4H-SiC (space group P63mc), N on C's site next to O on C's site, 4H polytype, charge +1, on the C site with 4 Si at 1.89 Å by DFT-r2SCAN (remark: such values missed their lab check) → initial-state chemical shift of the C 1s binding energy with respect to the defect-free host, averaged over 2 atoms located 2.5 Å from the center of the defect 0.40 eV, initial-state chemical shift of the C 1s binding energy with respect to the defect-free host, averaged over 2 atoms located 3.5 Å from the center of the defect 0.70 eV, initial-state C 1s BE shift vs. pristine bulk (one atom, 3.7 Å from defect center) 0.24 eV, initial-state C 1s BE shift vs. pristine bulk (one atom, 3.8 Å from defect center) 0.26 eV, initial-state chemical shift of the C 1s binding energy with respect to the defect-free host, averaged over 2 atoms located 4.1 Å from the center of the defect 0.53 eV, initial-state C 1s BE shift vs. pristine bulk (one atom, 4.4 Å from defect center) 0.20 eV